First-principles data

Calculations on Ta2Be3Al (P63/mmc) with r2SCAN meta-GGA yield a colour CIELAB (L*) of 77, a colour CIELAB (a*) of 2, a colour CIELAB (b*) of -1 and a colour CIELAB (C*) of 2. With r2SCAN meta-GGA, we obtain for BaPd2Zn2 (I4/mmm) a width of hyperbolic range of 0.00 eV and a mean interband ε2 from 800 to 2500 nm of 27. Calculations on TiNb$_3$N$_4$ (Pm$\bar{3}$m, cubic) with r2SCAN meta-GGA yield a plasma frequency of 9.68 eV, a rms Fermi velocity of 9.11 ×10⁵ m/s and a resistivity times mean free path of 4.89 ×10⁻¹⁶ Ω m². Calculations on Rh$_2$FeAl (Fm$\bar{3}$m, cubic) with r2SCAN meta-GGA yield a colour CIELAB (L*) of 79, a colour CIELAB (a*) of -2, a colour CIELAB (b*) of 0.00 and a colour CIELAB (C*) of 2. With r2SCAN meta-GGA, we obtain for Sc6AuIn3 (P21/m) a nearest neighbours (Sc–Au) of 2.67 Å, a nearest neighbours (Sc–In) of 2.94 Å and a nearest neighbours (Sc–Sc) of 3.10 Å. With r2SCAN+U, we obtain for rhodochrosite (MnCO3) (R-3c) a field gradient Vzz (O) of 12.2 ×10²¹ V/m², a field gradient's asymmetry (O) of 0.95, a quadrupole coupling size (O) of 7.55 MHz and a highest NQR line (O) of 2.01 MHz. Calculations on Sc$_5$Bi$_2$As$_2$ (Cmce, orthorhombic) with r2SCAN meta-GGA yield a states at the Fermi level of 0.60 per eV per atom. Calculations on MnPd$_4$PtAs (P4/mmm, tetragonal) with r2SCAN meta-GGA yield a quadrupole coupling size (As) of 15.1 MHz and a highest NQR line (As) of 7.53 MHz. Calculations on Mg$_2$ZrAg$_3$ (P4/mmm, tetragonal) with r2SCAN meta-GGA yield a shear modulus of 34.9 GPa, a Young's modulus of 91.6 GPa, a Poisson ratio of 0.31, a density of 6.86 g/cm³, a hydrostatic bulk modulus of 81.5 GPa and a universal anisotropy index of 1.6. Calculations on Sr$_6$Au$_5$As (Immm, orthorhombic) with r2SCAN meta-GGA yield a resistivity times mean free path along worst axis of 37.3 ×10⁻¹⁶ Ω m². With r2SCAN+U, we obtain for Sr$_2$UNpO$_6$ (P2$_1$/c, monoclinic) a site moments (U) of 1.66 μB and a site moments (Np) of 2.62 μB. With r2SCAN meta-GGA, we obtain for Zr$_5$CoPb$_3$ (P6$_3$/mcm, hexagonal) a states at the Fermi level of 0.83 per eV per atom. With HSE06 hybrid DFT, we obtain for Ba$_3$Cu$_2$Sb$_4$ (C2/m, monoclinic) a theoretical band gap with spin-orbit coupling of 0.19 eV. Calculations on Y$_8$Sn$_3$BiTe$_4$ (R$\bar{3}$m, rhombohedral) with r2SCAN+rVV10 yield a reflectance (450 nm) of 35 %, a reflectance (550 nm) of 38 %, a reflectance (633 nm) of 39 % and a reflectance (650 nm) of 39 %. With r2SCAN meta-GGA, we obtain for SrLa$_2$Au$_6$ (P6/mmm, hexagonal) an elastic constant (C11) of 129 GPa, an elastic constant (C12) of 114 GPa, an elastic constant (C13) of 47.0 GPa, an elastic constant (C33) of 76.7 GPa and an elastic constant (C44) of 19.5 GPa. Calculations on ZrTiMn (Imma) with r2SCAN meta-GGA yield a unscreened plasma energy of free electrons of 2.41 eV, a least unscreened plasma energy over polarisations of 2.11 eV, a lowest plasmon of 8.59 eV, a sunlight absorbed by an opaque piece of 42 %, a daylight through a 10 nm film of 21 % and a width of hyperbolic range of 0.00 eV.